With PBEsol on HSE06 geometries, we obtain for a F dopant on an O site next to an Y dopant on a Hf site in HfO2 (Pca21, no. 29) (charge -1, spin 1/2, on the O site with 3 Hf at a mean 2.10 Å, about C1 symmetry, nucleus: Hf with 6 O at 2.07 to 2.40 Å and 1 F at 2.16 Å, with the most spin) (remark: this charge is never the stable one; the electron may be partly the host's own) a N↑ − N↓ in the atom's Voronoi cell of 0.237 electrons.